Simulation summary

crystal	symmetry	case	method	remark	result	experiment
Co3Cr	Pm-3m	-	RPA@PBEsol	doubtful: it includes the strain energy of another functional's geometry	formation energy 0.15 eV/atom	-
BrClH2O2PbSr	Cm	+1% uniaxial strain along [100]	DFT (LDA)	-	theoretical lowest direct band-gap energy E_dir 3.110 eV	-
D022 Al3Ti	I4/mmm	-	DFT (r2SCAN)	-	formation energy -0.44 eV/atom	formation enthalpy -34 kcal/mol
AgK2O2Rb3Te	P-4m2	-	DFT (PBEsol)	-	average volume per atom 31.7 Å³ per atom	-